crystal & space group & case & functional & remark & result \\
\hline
hydroxylated bixbyite In2O3(111), with 3.4 bridging OH per nm² & - & reaction O-GaCl2* + H2O → O-GaCl(OH)* + HCl (co-reactant's ligand exchange; following O-H* + GaCl3 → O-GaCl2* + HCl; the grafted Ga is bonded to one O and one OH of the surface), 1.78 nm² cell & rev-vdW-DF2//r2SCAN+rVV10 & r2SCAN+rVV10 missed its lab check on barriers; a lower path may exist; the barrier may be largely the molecule's release from another site & activation barrier (from the adsorbed state) 1.25 eV; transition-state energy (relative to the separated reactants) 0.30 eV; reverse barrier (from an intermediate) 0.17 eV; overall barrier (largest rise from any state to a later one, desorption included) 1.54 eV \\
fluorinated monoclinic HfO2(-111), with 18.3 F per nm² & - & surface Hf atom (bonded to 4 F and 4 O; 2.2 Å below the adsorbate-free surface's top heavy atom) beside intact adsorbed PH3, coverage 0.76 per nm² & HSE06 ΔSCF on r2SCAN+rVV10 geometries & its lab check passed, but had no case like this; the surface is metastable, as it has a lower form; its calibration, in a metal, may not carry over; a bond of the surface opens; less sure for a transition metal in a compound & core-level Hf 4f7/2 binding energy (from the vacuum level of the adsorbate-free surface, calibrated to one measured line) 24.93 eV \\
gas-phase reaction Al(Me-amd)3 → Al(Me-amd)2 + Me-amd & - & Me-amd: N,N'-dimethylacetamidinato & a collision-limit estimate on ωB97M(2)//PBE0-D3(BJ) & not checked against measurements & log10 of an upper bound on the high-pressure rate constant in s⁻¹ (200 °C) -30.3; log10 of an upper bound on the high-pressure rate constant in s⁻¹ (300 °C) -21.3; log10 of an upper bound on the high-pressure rate constant in s⁻¹ (400 °C) -14.9 \\
GaN & P6_3mc, #186 & interstitial lithium at an undissociated basal-plane screw dislocation, Burgers vector 1/3⟨11-20⟩, line along ⟨11-20⟩, core structure: shuffle set, in the middle of a six-membered ring, one defect per 12.7 Å of line & dielectric-dependent r2SCAN hybrid on r2SCAN geometries & the same calculation in r2SCAN missed its lab check in Si & binding energy to the dislocation (positive if they attract, charge +1) 0.19 eV \\
clean AlN(10-10) surface & - & ordered monolayer of the amine C6H7N (R-NH2 → RNH2*, R = phenyl), 2-molecule cell, 4.32 molecules/nm² & r2SCAN+rVV10 on rev-vdW-DF2 geometries & not checked against measurements; protons moved, so the layer isn't quite the equation's product & reaction energy per molecule (from the uncoated surface and the gas, negative if favourable) -3.09 eV \\
amorphous InZnO_x (In/Zn = 5/1) & - & In atom (neighbours O at 2.04, 2.06, 2.09 and 2.28 Å; nearest metal Zn at 3.19 Å; 1.94 Å from the defect) at an O vacancy with one H 2.3 Å away (charge 0; as H on metal; the missing O was bonded to 3 In; the metals nearest to the vacant site are In at 1.9 Å, In at 2.1 Å, In at 2.2 Å, In at 2.9 Å and In at 3.3 Å) & HSE06 on r2SCAN geometries & a learned potential made the glass; it may ionize in a larger cell; this form is never the stable one in HSE06 & net s spin on the atom (in its PAW sphere) 0.046 electrons; net p spin on the atom (in its PAW sphere) 0.034 electrons; net d spin on the atom (in its PAW sphere) 0.011 electrons \\
baddeleyite (ZrO2) & - & Nb replacing Zr adjacent to a H interstitial defect (Nb_Zr–H_i), lowest formation energy configuration for each q & DD-r2SCAN & not checked against measurements & lowest principal value of the elastic dipole (positive if it expands the crystal) (charge 0) -5.1 eV; middle principal value of the elastic dipole (positive if it expands the crystal) (charge 0) -2.3 eV; highest principal value of the elastic dipole (positive if it expands the crystal) (charge 0) -0.7 eV \\
GaAs & - & antisite Ga on the As sublattice adjacent to Zn replacing Ga (GaAs–ZnGa), charge 0, spin 1/2, about Cs symmetry, nucleus: As with 4 Ga at 2.45 to 2.46 Å, 8.03 Å from the atom with the most spin, mean of 2 alike & PBEsol on HSE06 geometries & probably depends on the cell's size & net spin on the atom (in its Voronoi cell) 0.022 electrons \\
near-interfacial oxygen vacancy in the HfO2/Ge(001) system & - & 5.7 Å into the amorphous HfO2 from interface 1, the upper (001) face of Ge against HfO2, total charge +1, reaction: H in the O vacancy → the vacancy + H on a nearby anion & DFT-r2SCAN & one path at one site in one model; may include a change elsewhere in the stack; only H's modes are counted; not checked against measurements & zero-point correction to the forward barrier (with hydrogen) -0.079 eV; zero-point correction to the forward barrier (with deuterium) -0.056 eV; zero-point correction to the reverse barrier (with hydrogen) -0.190 eV; zero-point correction to the reverse barrier (with deuterium) -0.135 eV; zero-point correction to the reaction energy (with hydrogen) 0.112 eV; zero-point correction to the reaction energy (with deuterium) 0.079 eV \\
HfZrO4 & Pc, #7 & La replacing Hf adjacent to Sc replacing Hf (LaHf–ScHf), polar orthorhombic phase, Hf and Zr in alternate (001) planes, charge -1, spin 1/2, about C1 symmetry, nucleus: Zr with 7 O at 2.03 to 2.30 Å, 3.96 Å from the atom with the most spin & DD-PBE0 on HSE06 geometries & this charge is never the stable one; the isotropic part is numerically unsure by about 3 MHz; the isotropic part lacks core polarization & isotropic ⁹¹Zr hyperfine coupling a -19.0 MHz \\
Pd interstitial in a-NbN & - & starting positions at the largest voids, after relaxation, mean over sites & PBEsol on r2SCAN geometries & the same calculation in r2SCAN missed its lab check; a learned potential made the glass; the glass settled further at some sites; single hops understate the barrier to diffusion & barrier of the easiest single hop 2.33 eV; solution energy at the easiest hop's saddle (against bulk Pd) 2.68 eV \\
(11-20) TaN surface & P-6m2, #187 & WC-type, stepped cut, slab 16.1 Å, a × b = 2.88 × 10.17 Å, one face, N 0.97 Å deeper than the outermost atom & DFT-r2SCAN & r2SCAN probably overstates the clean faces' magnetism & Bader charge -1.59 e; shortest N-Ta distance 2.03 Å; atomic magnetic moment 0.01 μB \\
a-Si2N2O (1.7 NH2 nm⁻², 3.4 OH nm⁻², 3.4 NH nm⁻²) & - & etch step (*O)Si(OH)3 + H2O(g) → *OH + Si(OH)4(g) (H2O breaking the last Si-O back bond, with a neighbouring group of the surface as the proton's relay; once the site has reacted with 2 H2O), scission of the 1.62 Å bond at the Si with starting Si-O bonds of 1.62, 1.62, 1.63 and 1.63 Å, in-plane cell area 1.18 nm² & rev-vdW-DF2//r2SCAN+rVV10 & not checked against measurements; its edge-sharing tetrahedra may be unusually reactive; one patch of a glass that a learned potential made; one site of one small amorphous model; the surface is metastable, as it has a lower form & reaction energy (from the separated reactants to the separated products) 0.96 eV; reaction energy (from the separated reactants to the adsorbed products, before desorption) -0.16 eV; desorption energy of the gaseous product 1.12 eV \\
zircon-type ZrSiO4 & - & La replacing Zr adjacent to a H interstitial defect (La_Zr–H_i), lowest formation energy configuration for each q & DFT-HSE06 & the supercell may bias an open shell's anisotropy; not checked against measurements & lowest principal value of the elastic dipole (positive if it expands the crystal) (charge +2, Fermi level at the valence band top) 23.1 eV; middle principal value of the elastic dipole (positive if it expands the crystal) (charge +2, Fermi level at the valence band top) 27.3 eV; highest principal value of the elastic dipole (positive if it expands the crystal) (charge +2, Fermi level at the valence band top) 38.4 eV \\
YAG (Y3Al5O12) & - & Ni replacing Y (NiY) & DFT-HSE06 & a charge may not be stable; a further charge may be stable; the carriers may be the host's own; this method missed its lab check & highest stable charge 2 e \\
WO(C6H6) on the (110) surface of tungsten & - & - & rev-vdW-DF2 & an adsorbate's ring lies on the surface, and has nearly left its metal & shortest bond from adsorbate W to surface W 2.54 Å; shortest bond from adsorbate C to surface W 2.17 Å; shortest bond from adsorbate O to surface W 1.98 Å; W-C bond length within the adsorbate 2.49 Å; longest C-C bond length within the adsorbate 1.49 Å; W-H bond length within the adsorbate 2.11 Å \\